RPBE//rev-vdW-DF2 run on elementary step c-(CH2CHCHCHCHCH)* → C6H6* + H* over Mo(110) finished: activation energy from the adsorbed reactant = 0.11 eV
rev-vdW-DF2 run on step with initial state cyclo[C(C(C)(CH2))CCHC(CH2)CHCH]* and final state cyclo[C(C(C)(CH2))CCC(CH2)CHCH]* + H* on Ru (10-15) (remark: this method missed its lab check) finished: activation energy from the adsorbed reactant = 0.45 eV